Simulation summary

wurtzite GaN (space group P63mc), Be on Ga's site next to Be on Ga's site, charge -1, Cs symmetry | DFT-r2SCAN | average Be–N bond length (3 bonds) for the defect Be atom closer to its nearest N 1.711 Å | average Be–N bond length (4 bonds) for the defect Be atom farther from its nearest N 1.803 Å | total spin magnetic moment 1 μ_B